DFT results

According to r²SCAN, cubic spinel cadmium indium oxide has a r2SCAN electronic dielectric constant of 4.38.
At the r²SCAN level, In2TeS2 (space group I41md) shows a r2SCAN electronic dielectric constant of 5.52.
At the r²SCAN level, SrSc2O4 (space group Pnma) shows a r2SCAN electronic dielectric constant of 4.19.
According to r²SCAN, Cu2MgSiSe3S (space group Cm) has a r2SCAN electronic dielectric constant of 6.90.
According to r²SCAN, pyroxene-type GaBiO3 has a r2SCAN electronic dielectric constant of 4.77.
At the r²SCAN level, monoclinic YSbSe3 (space group P21/m) shows a r2SCAN electronic dielectric constant of 8.58.
At the r²SCAN level, orthorhombic NbY3O7 (space group C2221) shows a r2SCAN electronic dielectric constant of 4.37.
At the r²SCAN level, triclinic TiZrCa2Ge2O10 (space group P-1) shows a r2SCAN electronic dielectric constant of 3.94.
At the r²SCAN level, orthorhombic Zn2MgSe3 (space group Imm2) shows a r2SCAN electronic dielectric constant of 5.56.
At the r²SCAN level, CaLaGa3OS6 (space group P21) shows a r2SCAN electronic dielectric constant of 5.12.
According to r²SCAN, tetragonal LuAgRb2F6 (space group I4/m) has a r2SCAN electronic dielectric constant of 2.23.
According to r²SCAN, Y2TeO6 (space group P212121) has a r2SCAN electronic dielectric constant of 3.73.
According to r²SCAN, triclinic Li2C6N9H2Cl (space group P1) has a r2SCAN electronic dielectric constant of 3.75.
At the r²SCAN level, orthorhombic TmLaO3 (space group Pnma) shows a r2SCAN electronic dielectric constant of 4.26.
At the r²SCAN level, rhombohedral ScY3S6 (space group R-3) shows a r2SCAN electronic dielectric constant of 5.77.
According to r²SCAN, rhombohedral Al5Dy9S21 (space group R3) has a r2SCAN electronic dielectric constant of 6.27.
According to r²SCAN, rutile-type ZrO2 (space group P42/mnm) has a r2SCAN electronic dielectric constant of 4.67. In the lab, ZrO2 (phase not stated) shows an electronic permittivity of 4.8 (refractive index squared).
At the r²SCAN level, tetragonal Bi2Lu2SrBa3O12 (space group P-4m2) shows a r2SCAN electronic dielectric constant of 4.49.
At the r²SCAN level, trigonal Li2TeCl6 (space group P-31m) shows a r2SCAN electronic dielectric constant of 3.71.
At the r²SCAN level, hexagonal GaSr3N3 (space group P63/m) shows a r2SCAN electronic dielectric constant of 6.07.
According to r²SCAN, tetragonal Zn2SiS4 (space group I-42m) has a r2SCAN electronic dielectric constant of 5.12.
According to r²SCAN, tetragonal HgNa2SiTe4 (space group I-4) has a r2SCAN electronic dielectric constant of 6.25.
At the r²SCAN level, rhombohedral ScNaTe2 (space group R-3m) shows a r2SCAN electronic dielectric constant of 7.89.
At the r²SCAN level, enargite Cu3AsS4 shows a r2SCAN electronic dielectric constant of 14.48.